First-principles data

The (111) face of fcc Ti (9.5 Å film) was studied in DFT (PBE), where its density of states N(E) averaged over approximately EF ± 0.2 eV equals 2.012 states/eV per atom.
Within DFT (PBE), the (100) face of ordered PtGe₀.₅Si₀.₅ in Pmn2₁ (5.5 Å film) is found to have a density of states N(E) averaged over approximately EF ± 0.2 eV of 0.453 states/eV per atom.